First-principles data

We ran r²SCAN on silicon at the indium position (Si_In) (next to 1 As and 5 Sb) in In7As3Sb4 (C2/m, #12) (1 in 21) and found that its substitution energy is 0.8 eV.
When Ga5Al2PAs6 (I-4m2) is calculated with PBEsol+D3, the theoretical widest gap near the Fermi level is 0.868 eV and the theoretical gap between filled and empty levels is 0.868 eV.
When neutral antisite yttrium on the rhodium sublattice (Y_Rh) in RhIr3Y2 (R-3m, #166) (24-atom cell) is calculated with rMS-RPBEl, the density of states within about 0.4 eV of the Fermi level is 0.789 states/eV per atom.
When BiBaLi (P6_3/mmc, #194) is calculated with vdW-DF-cx, the hole mass (harmonic mean over directions) is 0.116 m_e, the shear modulus (Hill average) is 23.52 GPa, the Young's modulus (Hill average) is 55.57 GPa, the elastic constant C11 is 68.79 GPa and the elastic constant C12 is 11.82 GPa.
We ran r2SCAN+rVV10 on a Tl2CO3(001) slab (C2/m, #12) (19.2 Å film) and found that its surface energy is 0.2 J/m².
When the (100) surface of RbMnSe2 (I-4m2) (3.9 Å film) is calculated with r²SCAN, the net moment is 1.0 μB per atom.
We ran r²SCAN on Al substituting for Co in a sheet of CoPtSe4 (1 in 6) and found that its lattice constant a is 3.534 Å, its lattice constant b is 6.104 Å, its height between the outermost atoms is 2.925 Å, its mean distance from the doped site to its 6 nearest neighbours is 2.543 Å and its change in area per atom is 0.693 %.
We ran r2SCAN+D3(BJ)-ATM+SOC on an AlZnY2(110) slab (Fm-3m, #225) (12.6 Å film) and found that its surface energy is 1.4 J/m².
When indium at the tin position (In_Sn) in SnGe11 (Cm, #8) (1 in 4) is calculated with r²SCAN, the substitution energy is 0.3 eV.
When SnTiScN (P6_3mc, #186) is calculated with GAM, the density of states within about 0.2 eV of the Fermi level is 0.486 states/eV per atom.
We ran PET-OMat-S (machine-learned potential) on an Al4CuPt(100) slab (C2/m, #12) (20.2 Å film) and found that its surface energy is 1.2 J/m².
When AlRuNbMg (F-43m, #216) is calculated with HSE, the mean electron mass is 0.33 electron masses.